First-principles data

## rhombohedral Al2SeS [No. 160], 2D slab, 1 layer
MACE-MPA-0+D3(BJ) (machine-learned potential) results
cleavage energy: 0.15 J/m2